Within r2SCAN+rVV10, a 6-atom W cluster on TiN(111) terminated by a complete O layer at the positions of the next N layer (most stable three-dimensional or standing geometry) (remark: an idealized termination) is found to have a shortest W-W distance in the cluster of 2.36 angstrom, a shortest bond length to surface O of 2.00 angstrom, a cluster charge by Bader (QTAIM) partitioning of 3.03 e, a cluster net spin magnetic moment from Hirshfeld analysis of 0.0 Bohr magnetons and an adhesion energy from a single-point free-cluster reference at the supported geometry (positive if bound) of 9.80 eV. Within r2SCAN+rVV10, a 4-atom W cluster on Si(111), with one CH3 on each top Si atom (lowest flat-lying form) is found to have a shortest W-W distance in the cluster of 2.29 angstrom, a shortest bond length to surface H of 2.34 angstrom, a cluster charge by Bader (QTAIM) partitioning of 0.12 e, a cluster net spin magnetic moment from Hirshfeld analysis of 0.0 Bohr magnetons and an adhesion energy from a single-point free-cluster reference at the supported geometry (positive if bound) of 0.89 eV. a supported W_3 cluster on θ-TaN(0001) terminated by a complete NH layer at the next N positions (most stable three-dimensional or standing geometry) was studied in GGA-PBEsol (remark: an idealized termination), where its shortest W-W distance in the cluster equals 2.38 angstrom, its shortest bond length to surface N equals 1.99 angstrom, its cluster charge by Bader (QTAIM) partitioning equals 1.64 e, its cluster net spin magnetic moment from Hirshfeld analysis equals 0.9 Bohr magnetons and its adhesion energy from a single-point free-cluster reference at the supported geometry (positive if bound) equals 7.54 eV. W_3 on α-cristobalite SiO2(101) with 4.9 Cl/nm² (most stable horizontal arrangement) was studied in r2SCAN+rVV10, where its shortest W-W distance in the cluster equals 2.26 angstrom, its shortest bond length to surface Cl equals 2.75 angstrom, its cluster charge by Bader (QTAIM) partitioning equals 0.11 e, its cluster net spin magnetic moment from Hirshfeld analysis equals 0.0 Bohr magnetons and its adhesion energy from a single-point free-cluster reference at the supported geometry (positive if bound) equals 0.76 eV.